We ran DFT-PBEsol on the (1 1 0) face of NbRhSb (F-43m) (slab thickness = 10.9 Å) and found that its density of states within about 0.2 eV of the Fermi energy is 0.793 states/eV per atom, its degree of spin polarisation around EF is 12.26 % and its largest local spin magnetic moment μ_spin is 0.080 Bohr magnetons.

We ran DFT-HSE06 on a neutral vacancy on the Ca sublattice in CaMgLaAg (P4mm) (32-atom cell, μi = μi(pure element)) (remark: doubtful: it includes the strain energy of another functional's geometry) and found that its formation energy is 1.08 eV.